{"compound": "SiC₇", "space_group": "P4̄3m", "system": "under biaxial strain of +2.4% in the (001) plane", "method": "MEAM (force field)", "softest optical mode frequency at q = 0 (negative if unstable) [cm⁻¹]": 489.2}
{"compound": "ScCu2GaO4", "space_group": "P-3m1", "system": "+3% biaxial strain in the (0001) plane", "method": "MACE-MPA-0 (machine-learned potential)", "softest optical mode frequency at q = 0 (negative if unstable) [cm⁻¹]": 49.53}
{"compound": "Al4P2NSb", "space_group": "Pmm2", "method": "PBEsol", "softest optical mode frequency at q = 0 (negative if unstable) [cm⁻¹]": 70.29}
{"compound": "Sr2NCl", "space_group": "R-3m", "system": "-2% biaxial strain in the (0001) plane", "method": "CHGNet 0.3.0+D3(BJ) (machine-learned potential)", "softest optical mode frequency at q = 0 (negative if unstable) [cm⁻¹]": 75.31}
{"compound": "alpha-quartz SiO₂", "system": "under biaxial strain of -2% in the (0001) plane", "method": "PBEsol", "softest optical mode frequency at q = 0 (negative if unstable) [cm⁻¹]": 130.9, "mean high-frequency relative permittivity": 2.534, "directionally averaged long-wavelength refractive index": 1.592, "birefringence (ne − no)": 0.016, "observed": "unstrained SiO2 (quartz, P3121): refractive index = 1.555 (average index), size of the birefringence = 0.009 (approximate value); unstrained SiO2 (α-quartz, P3121): electronic permittivity = 2.4"}
{"compound": "Al₄TeSe₂S", "space_group": "P3m1", "method": "PET-MAD-S 1.6+D3(BJ) (machine-learned potential)", "softest optical mode frequency at q = 0 (negative if unstable) [cm⁻¹]": 21.18}
{"compound": "GaScO₃", "space_group": "R32", "method": "PBE", "softest optical mode frequency at q = 0 (negative if unstable) [cm⁻¹]": 158.8, "mean high-frequency relative permittivity": 4.662, "directionally averaged long-wavelength refractive index": 2.159, "birefringence (ne − no)": -0.074}
{"compound": "Heusler AlFe₂V", "method": "LDA", "softest optical mode frequency at q = 0 (negative if unstable) [cm⁻¹]": 240.5}
{"compound": "Al5P2As3", "space_group": "R3m", "system": "+0.5% biaxial strain in the (0001) plane", "method": "PBE", "softest optical mode frequency at q = 0 (negative if unstable) [cm⁻¹]": 54.90, "mean high-frequency relative permittivity": 8.972, "directionally averaged long-wavelength refractive index": 2.995}
{"compound": "VGaMg₂P₄", "space_group": "I4̄", "method": "PBEsol", "softest optical mode frequency at q = 0 (negative if unstable) [cm⁻¹]": 76.98}
{"compound": "trigonal Te", "system": "under biaxial strain of -2.4% in the (0001) plane", "method": "PBE+D3(BJ)", "softest optical mode frequency at q = 0 (negative if unstable) [cm⁻¹]": 80.48}
{"compound": "LaLiBr₄", "space_group": "R3̄m", "method": "PET-MAD-S 1.6+D3(BJ) (machine-learned potential)", "softest optical mode frequency at q = 0 (negative if unstable) [cm⁻¹]": -153.4}